Ga2O5Se [P-1, triclinic]
functional: r²SCAN+rVV10
calculated bandgap: 3.79 eV

Ir3Ru2Ti3Si2O20 [Cmm2, orthorhombic]
functional: r²SCAN+U
calculated bandgap: 0.00 eV